Formula, System, Method, Remark, Result
gaseous TaCl3Br, name: bromotrichlorotantalum, ωB97X-D3(BJ), -, E_ZPE 0.122 eV; lowest harmonic vibrational wavenumber 61 cm⁻¹; highest harmonic vibrational frequency 417 cm⁻¹
gaseous Ba(OH)2⁻, "doublet, anion of: dihydroxobarium", ωB97X-D3(BJ), -, E_ZPE 0.628 eV; lowest harmonic vibrational wavenumber 96 cm⁻¹; highest harmonic vibrational frequency 3955 cm⁻¹
gaseous SnI2, name: tin diiodide, ωB97X-D3(BJ), -, E_ZPE 0.031 eV
gaseous InF(OH)2⁻, "doublet, anion of: fluorodihydroxoindium", ωB97X-D3(BJ), -, E_ZPE 0.715 eV; lowest harmonic vibrational wavenumber 111 cm⁻¹; highest harmonic vibrational frequency 3870 cm⁻¹
gaseous SiPh⁻, "triplet, anion of: phenylsilicon", ωB97X-D3(BJ), -, E_ZPE 2.429 eV
gaseous Si2H5⁺, "singlet, cation of: disilanyl radical", ωB97X-D3(BJ), -, E_ZPE 1.096 eV; lowest harmonic vibrational wavenumber 47 cm⁻¹; highest harmonic vibrational frequency 2334 cm⁻¹
gaseous Ge(OH)(dmap)⁺, "doublet, cation of: (1-dimethylamino-2-propoxo)(hydroxo)germanium", ωB97X-D3(BJ), -, E_ZPE 5.142 eV
gaseous Zr(OMe)3, name: trimethoxozirconium, ωB97X-D3(BJ), -, E_ZPE 3.387 eV
gaseous Hf(OMe)4(PH3)⁺, "doublet, rearranged, cation of: tetramethoxo(phosphine)hafnium", ωB97X-D3(BJ), -, E_ZPE 5.330 eV
gaseous Ni(NMe2)2, name: bis(dimethylamido)nickel, ωB97X-D3(BJ), a ground state's spin is unsure, E_ZPE 4.449 eV
gaseous NiCl2(NH3)⁻, "doublet, anion of: amminedichloronickel", ωB97X-D3(BJ), -, E_ZPE 1.068 eV; lowest harmonic vibrational wavenumber 51 cm⁻¹; highest harmonic vibrational frequency 3648 cm⁻¹
gaseous Al(vinyl)2⁺, "singlet, cation of: divinylaluminium", ωB97X-D3(BJ), -, E_ZPE 2.309 eV
gaseous SO(OH)2⁺, "doublet, cation of: sulfurous acid", ωB97X-D3(BJ), -, E_ZPE 0.904 eV; lowest harmonic vibrational wavenumber 180 cm⁻¹; highest harmonic vibrational frequency 3670 cm⁻¹
gaseous GaMe2(NHMe)⁻, "doublet, anion of: dimethyl(methylamido)gallium", ωB97X-D3(BJ), the ion is at best metastable, E_ZPE 3.356 eV
gaseous GaH(OH)⁻, "singlet, anion of: hydrido(hydroxo)gallium", ωB97X-D3(BJ), -, E_ZPE 0.464 eV
gaseous THF, name: tetrahydrofuran, ωB97X-D3(BJ), -, E_ZPE 3.206 eV